Formula & System & Method & Remark & Result \\
\hline
hydroxylated m-HfO2(-111) slab with 2.3 singly coordinated and 2.3 bridge-bonded OH groups per nm² of surface & surface O atom (bonded to 3 Hf, and to Si of the adsorbate; 1.1 Å below the adsorbate-free surface's top heavy atom) beside the adsorbed product of the step O-H* + Si2Cl6 → O-Si(SiCl3)Cl2* + HCl (SiCl3 = trichlorosilyl), adsorbed at an areal density of 0.76/nm² & r2SCAN ΔSCF on r2SCAN+rVV10 geometries & its lab check passed, but had no case like this; the product may have lower forms & O 1s binding energy (referenced to the vacuum level of the adsorbate-free surface, calibrated to one measured line) 535.83 eV; ΔEB(O 1s) relative to the substrate line 0.62 eV; initial-state component of the O 1s binding energy shift with respect to the substrate line 0.33 eV; O 1s core-level shift from the substrate line (final-state part only) 0.29 eV \\
hydroxyl-covered (0001) face of alpha-Al2O3 bearing 15.3 bridged OH groups per square nanometre & surface O atom (bonded to 2 Al, and to Si of the adsorbate; accepting an H bond from O; 0.2 Å above the adsorbate-free surface's top heavy atom) beside the adsorbed product of the step O-SiMe2(NMe2)* + H2O → O-SiMe2(OH)* + HNMe2 (earlier: SiMe2(NMe2)2 binds at O-H and loses NMe2 as HNMe2), adsorbed at an areal density of 0.73/nm² & PBEsol ΔSCF on r2SCAN+rVV10 geometries & its lab check passed, but had no case like this; the product may have lower forms & O 1s binding energy (referenced to the vacuum level of the adsorbate-free surface, calibrated to one measured line) 535.07 eV; ΔEB(O 1s) relative to the substrate line 0.73 eV \\
a-SiO2 with OH coverage of 4.1 nm⁻² & surface O atom (bonded to Si, and to Zr of the adsorbate; accepting 2 H bonds from O; 0.4 Å below the adsorbate-free surface's top heavy atom; one of 2 alike) beside reacted Zr(NMe2)4 (turned into C8H26N4Zr (with H2 from the slab, on O)), adsorbed at an areal density of 0.69/nm² & PBEsol ΔSCF on r2SCAN+rVV10 geometries & its lab check passed, but had no case like this; one small patch, and a learned potential made the glass; the surface is metastable, as it has a lower form; other products may be lower & O 1s binding energy (referenced to the vacuum level of the adsorbate-free surface, calibrated to one measured line) 536.14 eV; ΔEB(O 1s) relative to the substrate line -2.03 eV \\